crystal & space group & system & theory & remark & formation energy from the elements [eV atom⁻¹] \\
\hline
Nb4W5 & #164 & - & hybrid DFT (HSE06) & - & -0.1 \\
ordered Ge0.8Si0.2C & #8 & - & DFT (PBEsol) & - & 0.6 \\
Ir2Ga2Ge & P-3m1 & - & DFT (PBEsol) & doubtful: it relaxed to a cell whose proportions differ from the given one's by over 8% & -0.3 \\
Sr4Zr3O10 & #139 & - & MACE-MPA-0 (machine-learned potential) & - & -3.3 \\
In5As3S3 & Pmm2 & - & PBEsol+D3(BJ) & doubtful: it includes the strain energy of another functional's geometry & -0.3 \\
ScCuGa2 & #63 & - & DFT (r2SCAN) & - & -0.5 \\
ScAuSn & #62 & - & DFT (PBEsol) & - & -0.7 \\
Cr2Rh3 & #139 & - & DFT (PBEsol) & - & -0.1 \\
HfCoAl5 & #123 & - & DFT (r2SCAN) & - & -0.5 \\
InGa2AlP4 & I-4 & - & hybrid DFT (HSE06) & - & -0.5 \\
MgPtSn & #216 & - & DFT (r2SCAN) & - & -0.7 \\
MgLi2PbS4 & #121 & - & PBEsol+D3 & doubtful: it includes the strain energy of another functional's geometry & -1.0 \\
Tl2PbF2I4 & I4/mmm & - & hybrid DFT (HSE06) & - & -1.0 \\
La2AgSi2 & #12 & - & DFT (PBEsol) & - & -0.6 \\
W2Ti3Hf2N7 & #160 & - & DFT-LDA & doubtful: it includes the strain energy of another functional's geometry & -1.6 \\
Cs3TaSeTe3 & R3m & - & DFT (r2SCAN) & - & -1.1 \\
Mg5Cd & Amm2 & - & r2SCAN+SOC & - & 0.0 \\
Sr6CSCl6 & P4/mmm & - & DFT (PBEsol) & - & -1.9 \\
Au6NiBi & #123 & - & PET-OMat-S (machine-learned potential) & - & 0.1 \\
Ge2SnS3Se3 & #156 & - & DFT-LDA & doubtful: it includes the strain energy of another functional's geometry & -0.4 \\
C26H16S2 & #14 & - & DFT-LDA & doubtful: it includes the strain energy of another functional's geometry & 0.0 \\
Ta2NbGe2 & #127 & - & r2SCAN+SOC & - & -0.4 \\
Pd4CuNiIn6 & #139 & - & DFT (r2SCAN) & - & -0.4 \\
Hf3MoCo2Ge3 & #38 & - & DFT-LDA & doubtful: it includes the strain energy of another functional's geometry & -0.7 \\
Zn2B2SiO7 & #113 & - & DFT (PBEsol) & - & -2.2 \\
RuB2-type osmium diboride & - & - & optPBE-vdW & - & -0.2 \\
BaAs2O4 & #166 & - & r2SCAN+D4 & - & -1.6 \\
NaBe2Zn2P3 & #160 & R3m site ordering, fraction of unlike pairs = 67% & DFT (r2SCAN) & - & -0.4 \\
NbRe2S2Se4 & #156 & - & r2SCAN+rVV10 & doubtful: it includes the strain energy of another functional's geometry & -0.5 \\
CsInCdCl6 & #149 & - & hybrid DFT (HSE06) & - & -1.5 \\
Cs3InF4 & #160 & - & hybrid DFT (HSE06) & - & -2.5 \\
NaAu3HfTe4 & #215 & - & DFT (r2SCAN) & - & -0.5 \\